Simulation summary

crystal; symmetry; case; functional; remark; result
Ba2TiSnO6; P4/mmm, no. 123; under +3.6% shear between [001] and [110]; PBEsol+U; doubtful; hole effective mass (harmonic mean over directions) 1.099 mₑ
Cs3Au2Cl3IBr; I-4m2, no. 119; -; PBEsol; -; hole effective mass (harmonic mean over directions) 0.724 mₑ
PbSrBiSbO6; F-43m, no. 216; -; PBEsol; -; hole effective mass (harmonic mean over directions) 0.643 mₑ
HfGeO4; Cmmm, no. 65; -; r2SCAN; -; "hole effective mass (harmonic mean over directions) 1.659 mₑ; median energy of optical excitations 10.10 eV"